## m-ZrO2, C dopant on an O site neighboring a Si dopant on a Zr site, charge -1, spin 1/2, on the O site with 4 Zr at a mean 2.21 Å, about C1 symmetry, nucleus: Zr with 6 O at 2.04 to 2.30 Å and 1 C at 2.38 Å, 2.38 Å from the atom with the most spin
HSE06 hybrid DFT results
remark: this charge is never the stable one
⁹¹Zr quadrupole coupling constant C_Q: -30.0 MHz
quadrupolar asymmetry parameter η_Q: 0.89
∫(ρ↑ − ρ↓) dV over the atom's Voronoi cell: 0.061 electrons
N_s↑ − N_s↓ in the atom's PAW sphere: 0.011 electrons
PAW-sphere p spin population of the atom: 0.006 electrons
integrated d spin density inside the atomic PAW sphere: 0.032 electrons

## HfZrO4 [Pc], Al dopant on a Hf site neighboring a Ga dopant on a Hf site, polar orthorhombic phase, Hf and Zr in alternate (001) planes, charge -1, spin 1/2, about C1 symmetry, nucleus: Zr with 7 O at 2.02 to 2.31 Å, 2.22 Å from the atom with the most spin
HSE06 hybrid DFT results
remark: this charge is never the stable one; the sign means little, as η is near 1
⁹¹Zr quadrupole coupling constant C_Q: -33.9 MHz
quadrupolar asymmetry parameter η_Q: 0.90